At the SevenNet-l3i5 (machine-learned potential) level, Pt2Pd2GeSn [Pmmm] shows a lowest zone-center optical phonon frequency (negative if imaginary) of 63.71 cm-1. According to PBEsol, TiNb [R-3m] has an E_form of 0.18 eV atom⁻¹. At the r²SCAN level, Al3B5As8 [Pm] shows an electronic DOS in a window of about ±0.4 eV centered on the Fermi energy of 0.214 states/eV per atom. At the SevenNet-0 (machine-learned potential) level, YScFe4 [F-43m] shows an average volume per atom of 15.2 A^3/atom. According to LDA, Ti2VCu3 [P3m1] (pressure: 2 GPa) has a lattice parameter a of 2.560 angstrom, a unit cell dimension c of 13.26 angstrom, a ρ of 7.443 g/cm^3, an average nearest-neighbor distance of 2.541 angstrom, a smallest first-neighbour distance of titanium of 2.560 angstrom and a longest Ti bond length in the first coordination shell of 2.811 angstrom. At the r2SCAN+rVV10 level, Ge2Sc2O5 [P-3m1] (using the Ge2Ga2O5 cell parameters) shows a calculated E_gap of 0.50 eV. According to r²SCAN, PbCaTi2O6 [P4/mmm] has a lattice parameter a of 5.517 angstrom, a unit cell dimension c of 3.897 angstrom, a ρ of 6.145 g/cm^3 and an average nearest-neighbor distance of 2.109 angstrom. At the HSE06+D3(BJ) level, delafossite AgAlO2 [R-3m] shows a calculated lowest direct bandgap of 3.097 eV.